Zr$_2$Co in I4/mcm; r2SCAN meta-GGA; maximum atomic magnetic moment μ$_{max}$: 0.87 μ_B; saturation magnetization: 0.00 T; magnitude of the spin polarization at the Fermi level: 0.00 %; energetic preference for ferromagnetism over the lowest-lying alternative ordering: -20 meV per magnetic atom
Zr$_6$RuOs$_2$ (213) surface in I4/mcm; r2SCAN meta-GGA; E$_{surf}$: 1.94 J/m^2
Rb$_3$Po$_4$O$_{12}$ in Im$\bar{3}$m; isotropic Eliashberg theory in r²SCAN; isotropic Eliashberg T$_c$ (r2SCAN): 13.3 K
In$_2$Ga$_4$O$_9$ in P$\bar{3}$c1; Boltzmann equation in r²SCAN; proportion of κ$_L$ due to wave-like phonon tunnelling at 300 K (Boltzmann equation, r2SCAN): 10.00 %; anisotropy factor κ$_{lat}$(max)/κ$_{lat}$(min) at T = 300 K from the BTE with the r2SCAN meta-GGA: 1.37; lattice contribution to the thermal conductivity along the least conducting axis at 300 K, calculated by solving the BTE with the r²SCAN functional: 6.34 W/m·K; average phonon linewidth-to-frequency ratio at 300 K from the Boltzmann transport equation with r2SCAN: 2.30 %; lattice thermal conductivity (κ$_{xx}$ + κ$_{yy}$ + κ$_{zz}$)/3 at 300 K in r2SCAN: 7.1 W/m·K
Sc$_2$C$_3$ in I$\bar{4}$3d; r2SCAN meta-GGA; net spin moment: 0.00 μB/atom
P$_2$S$_3$ (diphosphorus trisulfide) in P2$_1$/c, (010) facet; r²SCAN+rVV10; IP: 6.18 eV
AlSbO4 in Cmmm; DD-RSH-CAM with spin-orbit coupling; calculated band gap: 5.44 eV
Y$_4$Be$_4$Al$_3$Si in P$\bar{6}$m2; phonons alone in r²SCAN, at 300 K; electron λ$_{mfp}$ (300 K, r2SCAN): 3.9 nm
NdCrOSe2 in C2/m; r2SCAN meta-GGA (remark: 4f moments left out; the magnetic order is undecided); net spin moment: 0.00 μB/atom
ordered GeTe$_{0.25}$Se$_{0.75}$ in R3m; r²SCAN+rVV10; ΔE$_f$: -0.13 eV atom⁻¹
Mg$_2$Zr$_2$WO$_6$(BO$_3$)$_2$ in C2; r2SCAN meta-GGA; shear modulus: 86 GPa; Young's modulus: 220 GPa
LiPt$_4$Te$_4$ in R$\bar{3}$m; r²SCAN+D4; ΔE$_f$: -0.48 eV atom⁻¹
Sn$_4$O$_7$ in P4$_2$/m, gap: G0W0, wavelength: 589, thickness: 500; r²SCAN with independent particles and G0W0's gap; absorption coefficient at 589 nm: 0.00 per μm; maximum theoretical power conversion efficiency (PCE) of a solar absorber layer 500 nm thick: 4.6 %; IPA optical dielectric constant: 4.46
MgGaSiAs3 in Cc; r²SCAN+rVV10; volume per atom: 23.1 Å^3/atom
PtAu$_4$ (105) surface in I4/mmm; r2SCAN meta-GGA; WF: 5.33 eV
InSiPSe in P6$_3$mc; HSE06 hybrid DFT; HSE06 minimum same-k energy spacing from the lowest conduction band to the next near the conduction band minimum (up to 5 eV): 0.00 eV; limited electron density-of-states effective mass (HSE06): 2.25 mₑ